Computed values

compound & space group & case & method & remark & result \\
\hline
BaSrPt2Ga2 & P-3m1 & - & MACE-MPA-0 (machine-learned potential) & - & atomic volume 26.2 Å3/atom \\
InCu₄Ca & F-43m & uniaxially strained by +1.5% along [001], zero transverse strain & HSE03 & - & density of states N(E) averaged over approximately E_F ± 0.2 eV 0.416 states/eV per atom; strain-induced change in total energy 1.355 meV per atom; applied uniaxial stress (σ > 0 for tension) 1.732 GPa \\
Tl₃La₃S₃TeSe₂ & Cm & - & r2SCAN+SOC & - & atomic volume 31.9 Å3/atom \\
Cd4MnSe2Te3 & Imm2 & - & DFT-PBEsol & not the ground state & net spin moment 0.50 μB/atom \\
NiYSi & P-6m2 & at the lattice parameters of YAuSi & DFT-r2SCAN & doubtful: it relaxed to a cell whose proportions differ from the given one's by over 8% & density of states N(E) averaged over approximately E_F ± 0.2 eV 0.853 states/eV per atom; average v_F 4.034 10⁵ m/s; maximum local spin moment 0.000 μB; ħω_p (directional average) 4.643 eV; in-plane Drude plasma frequency 4.596 eV; intraband plasma frequency ω_p (E ∥ c) 4.736 eV \\
ZnMg₂O₃ & P-6m2 & biaxially strained by +1% in the (0001) plane & evGW@r2SCAN & - & computed energy gap 4.86 eV \\
CdSrH₂O₂F₂ & Pm & - & DFT-r2SCAN & - & minimum optical phonon frequency ω_min at the Γ point (imaginary modes negative) 65.56 cm⁻¹; ε_∞ (isotropic average) 2.549; long-wavelength index of refraction (isotropic average) 1.596 \\
TiCu₂Cl₆ & R3 & - & HSE06+D3(BJ) & - & formation enthalpy -1.22 eV per atom \\